Simulation summary

- PbBaP$_{2}$Se$_{6}$ in No. 2: r2SCAN+rVV10 heat of formation -0.8 eV atom⁻¹
- TmO$_{3}$H$_{3}$ in No. 1: optB86b-vdW heat of formation -2.0 eV atom⁻¹